First-principles data

DD-RSH-CAM predicts that interstitial Mo in monoclinic ZrO2 [P21/c] has a distance from the Mo atom to its nearest neighbour, O (charge 0) of 2.11 Å.
RPBE//rev-vdW-DF2 gives CH3CH2CH2* on Co(0001) (remark: the same calculation in rev-vdW-DF2 missed its lab check) a formation energy (against CH4(g) and H2(g)) of 2.80 eV.
LAK on r²SCAN geometries predicts that an O atom (bonded to 1 In and 2 Ga; 2.86 Å from the defect) at interstitial H (charge -1; as a hydroxyl; nearest metals Ga at 2.4 Å, Ga at 2.5 Å, In at 2.6 Å, Ga at 2.7 Å and In at 2.9 Å) in amorphous indium gallium zinc oxide with an atomic ratio of In:Ga:Zn = 1:4:1 (remark: such values missed their lab check; a learned potential made the glass; metals trap two of the electrons, and in HSE06 such forms are almost never as stable as charge +1; includes a lasting rearrangement of the glass) has a quadrupole coupling C_Q of ¹⁷O of 4.07 MHz.
HSE06-D3(BJ)//r²SCAN+rVV10 gives the reaction Ni* + 2 F* + 2 SiCl4(g) → Ni vacancy + NiCl2(g) + 2 SiFCl3(g) at a top Ni atom (originally bonded to 5 F) on NiF2(110) slab (simulation cell with a 1.20 nm² cross-section parallel to the surface) (remark: r2SCAN+rVV10 missed its lab check on which materials etch) an overall reaction energy per atom removed of 3.09 eV.
r²SCAN+rVV10 gives HCl adsorbed on the clean La2O3(0001) surface of the hexagonal phase (non-dissociative adsorption, θ = 0.83 nm⁻²) (remark: at best metastable, as a reacted form is lower in r2SCAN+rVV10) a net Bader charge on the adsorbate of 0.00 e and a vacuum level shift on adsorption of -0.25 eV.
harmonic transition-state theory on rev-vdW-DF2 gives the dissociation of adsorbed C2H5 into adsorbed C2H4 and H on Ru(10-11) (remark: this method missed its lab check on barriers) a log10 of the forward rate constant in s⁻¹ (200 °C) of 11.5, a log10 of the forward rate constant in s⁻¹ (300 °C) of 11.7, a log10 of the forward rate constant in s⁻¹ (400 °C) of 11.9 and a log10 of the backward rate constant in s⁻¹ (300 °C, per site at unit coverages) of 6.9.
r²SCAN+rVV10 gives a surface Mo atom (bonded to 14 Mo, and to N of the adsorbate; 3.3 Å below the adsorbate-free surface's top heavy atom) beside reacted NF3 (split into N (on Mo) and 3 × F (on Mo)) on Mo(110), with half a layer of O in threefold hollows (2×1) (coverage 0.89 per nm²) (remark: other products may be lower) a shortest bond length Mo-Mo of 2.68 Å, a longest bond length Mo-Mo of 3.23 Å and a bond length Mo-N (to the adsorbate) of 2.17 Å.
ωB97X-D3(BJ) gives the ligand-exchange reaction Ir(acac)(CO)2 + BH3 → IrH(CO)2 + BH2OC(CH3)(CHC(CH3)(O)) in the gas phase (acac: acetylacetonate) a transition-state entropy at 298 K and 1 bar (relative to the separated reactants, singlet path, step 2 of 2) of -145.7 J/(mol K) and a zero-point contribution to the transition-state enthalpy (relative to the separated reactants, singlet path, step 2 of 2) of 9.6 kJ/mol.
HISS + transition-state theory with r²SCAN prefactors predicts that oxygen vacancy in amorphous In–Ga–Zn–O (In:Ga:Zn = 2:1:1) (structure 1, 171 atoms per cell) (remark: a learned potential made the glass; not checked against measurements; corrected for the glass's own relaxation) has an activation energy of the defect's diffusivity (charge +2, 100 to 400 °C) of 1.74 eV and a log10 of the diffusivity's Arrhenius prefactor in cm²/s (charge +2, 100 to 400 °C) of -0.1.
HSE06 on r²SCAN geometries gives an In atom (bonded to 6 O; 2.67 Å from the defect) at interstitial H (charge +1; as a hydroxyl; nearest metals In at 2.6 Å, In at 2.7 Å, In at 2.7 Å, Ga at 2.9 Å and In at 3.0 Å) in amorphous indium gallium zinc oxide with an atomic ratio of In:Ga:Zn = 10:1:1 (remark: such values missed their lab check, which had only other elements; a learned potential made the glass) a quadrupole coupling C_Q of ¹¹⁵In of 262 MHz.
HSE06 on r²SCAN+rVV10 geometries gives 3L MoSe2 (AbA BaB AbA) (registry given bottom first, anions in caps) (remark: not checked against measurements) a valence band maximum relative to the vacuum above (at Γ) of -5.490 eV, a share of the valence band maximum on layer 1 from the bottom of 20 %, a share of the valence band maximum on layer 2 from the bottom of 59 %, a share of the valence band maximum on layer 3 from the bottom of 20 %, a conduction band minimum relative to the vacuum above (at 0.56 of the way from Γ to K) of -3.885 eV and a share of the conduction band minimum on layer 1 from the bottom of 25 %.
HSE06+rVV10 on r²SCAN+rVV10 geometries gives one Re atom on free-standing pristine monolayer 1T-PtS2 (remark: the same calculation in r2SCAN+rVV10 missed its lab check; may not be converged; a second code binds it more weakly) a binding energy (at its deepest site, against the free atom, positive if bound) of 4.33 eV and an energy relative to the free atom (at the transition state for passing through) of -2.83 eV.
PBE0-D3(BJ) predicts that gaseous PMe2(OMe) has a dipole moment of 0.67 D, a HOMO energy of -6.37 eV, a computed HOMO-LUMO gap of 6.25 eV, a zero-point energy of 308.5 kJ/mol, a standard entropy at 298 K of 361 J/(mol K) and a harmonic wavenumber of the strongest infrared band of 1122 cm-1.
HSE06 (relaxed in HSE06) gives a-InGaZnO4:O_i (at a site where it rests at charge 0 as a peroxide ion, with O bonded to In at 2.15 Å, Ga at 2.20 Å, In at 2.30 Å, and O bonded to Ga at 1.95 Å, Zn at 2.13 Å) (remark: a learned potential made the glass; not checked against measurements, and a related check on crystals missed; one site in one model; includes a lasting rearrangement of the glass) an effective correlation energy U of -1.39 eV.
r²SCAN+rVV10 predicts that trimethyl(pyrrolidino)silane adsorbed on amorphous Si3N4 with 4.3 NH2 and 4.3 NH per nm² (coverage 0.86 per nm², intact) (remark: one small patch, and a learned potential made the glass; the surface is metastable, as it has a lower form) has a shortest hydrogen bond (N-H···N, from the surface's H to the acceptor) of 2.18 Å and a largest change in C-N bond length on adsorption of 0.011 Å.
HSE06 ΔSCF on r²SCAN geometries predicts that a Ga atom (neighbours O at 1.84, 1.86, 1.86 and 1.89 Å; nearest metal Ga at 3.00 Å) in amorphous In-Ga mixed oxide with a molar In-to-Ga ratio of 1:5 (quenched structure 2, no defects) (remark: not checked against measurements; a learned potential made the glass) has a core-level Ga 2p binding-energy shift (relative to its element's mean in the defect-free film) of 0.14 eV.
r²SCAN+rVV10 gives one Fe atom on free-standing single-layer h-BN with a tetravacancy (one N and its three neighbours) having 6 H-terminated rim atoms, one H each (as-landed position, N_sheet = 74 with PBC) a highest filled level relative to the vacuum (on the atom's side) of -3.81 eV and a lowest empty level relative to the vacuum (on the atom's side) of -2.43 eV.
PBEsol on rescaled r²SCAN geometries predicts that a free-standing [10-10] NW (diameter 0.73 nm) of tantalum nitride (TaN) [P-6m2, hexagonal] (wire stoichiometry Ta10N10, 20 atoms in the 1D unit cell, temperature 300 K, axial current flow) (remark: not checked against measurements; gapped, so only thermal carriers conduct and the value is very unsure) has a ballistic conductance of 0.446 G₀, a ballistic conductance per cross-sectional area of 0.0824 ×10¹⁵ S/m², a ratio to the bulk's ballistic conductance per area of 1.78, a ratio to the bulk's conductivity (at the same constant relaxation time) of 0.523 and a share of the ballistic conductance in the majority spin channel of 52 %.
ωB97X-D3(BJ) predicts that gaseous NbFCl⁻ (triplet, anion of: chlorofluoroniobium) (remark: a ground state's spin is unsure) has a Nb-F distance of 1.920 Å, a Nb-Cl distance of 2.365 Å and a Cl-Nb-F angle of 180 degrees.
DFT-r2SCAN gives a Zn atom (bonded to 4 O; 2.57 Å from the defect) at interstitial H (charge +1; as a hydroxyl; nearest metals Zn at 2.5 Å, Zn at 2.5 Å, Zn at 2.5 Å, Zn at 2.6 Å and Zn at 2.7 Å) in amorphous In-Zn oxide (In:Zn = 1:5) (remark: such values missed their lab check; a learned potential made the glass) a quadrupole coupling C_Q of ⁶⁷Zn of 17.4 MHz and a field-gradient asymmetry η of 0.64.
ωB97X-D3(BJ) predicts that the transition state of the gas-phase insertion Pt(MeCp)(CH3)3 + SiCl2 → Pt(SiCl2CH3)(MeCp)(CH3)2 (singlet path) has a Pt-C distance (breaking bond) of 2.80 Å, a Pt-C Mayer bond order (breaking bond) of 0.15, a Pt-Si distance (forming bond) of 3.24 Å, a Pt-Si Mayer bond order (forming bond) of 0.16, a Si-C distance (forming bond) of 1.92 Å and a Si-C Mayer bond order (forming bond) of 0.99.
r²SCAN-D4/SMD//B3LYP-D4 with no outer waters predicts that the aqueous conversion of [TeCl3(OH)(H2O)] (distorted square pyramidal, singlet) to [TeCl3(OH)] (seesaw, singlet) (H₂O(l) used to balance the equation) (remark: not checked against measurements) has a standard Gibbs energy change at 25 °C of 13.1 kJ/mol.
DFT-r2SCAN gives wz-AlN with O impurities on 6.25% of anion lattice sites, compensated by vacancies on 2.08% of cation lattice sites ((0001) film under -2% biaxial epitaxial strain, Al47N45O3 cell) (remark: not checked against measurements) a longitudinal sound speed along c at open circuit of 11.44 km/s.
r²SCAN+rVV10 with PBEsol's Born charges and ε∞ gives Zr-doped anatase TiO2 (1 Zr replacing Ti per 8 f.u.) ((101) film at -2% biaxial strain, space group Cm, the ideal anatase cell's axes, single domain at 0 K and fixed strain) (remark: this method missed its lab check; the cell is polar, so this may be a frozen ferroelectric's response) a permittivity between fields of ±1 MV/cm (normal to the film) of 68.3, a polarization induced by 1 MV/cm (normal to the film, in the stiffer sense) of 5.36 μC/cm² and an energy density stored at 1 MV/cm (normal to the film, in the stiffer sense) of 2.63 J/cm³.